Simulation summary

According to PBE0@PBE, β-Ga2O3 (C2/m) has a calculated band gap of 4.8 eV. As measured, it has a band gap of 4.7 eV (approximate value). At the r²SCAN level, GaAlPAs (P3m1) shows a lattice constant a of 3.924 Å and a lattice constant c of 6.468 Å. According to PBEsol, SnPtS4 (C2/m) has a hole mass (harmonic mean over directions) of 0.466 m_e. At the PBE0@PBE level, In4AlP4Sb (100) (I-4) (18.7-Å-thick slab) shows an ionization potential of 5.3 eV. At the rSCAN level, the point defect S_P in Ga2PAs (P3m1) (S doping level: 11.1%) shows a calculated gap between filled and empty levels of 0.000 eV. At the PBEsol level, the point defect Au_Mg (site 3 of 7) in CdMg7S6Te2 (P3m1) (Au doping level: 4.76%) shows a lattice constant a of 4.120 Å, a lattice constant c of 27.24 Å, a mean distance from the doped site to its 4 nearest neighbours of 2.640 Å and a change in volume per atom of -0.634 %. According to PET-OMat-S+D3(BJ) (machine-learned potential), 15R-ZnS (11-20) (3.8-Å-thick slab) has a surface energy of 0.6 J/m². At the LDA level, a 2D form of Bi2Sb2SeTe5 (Pm) (3L) shows a mean electron effective mass of 0.08 electron masses.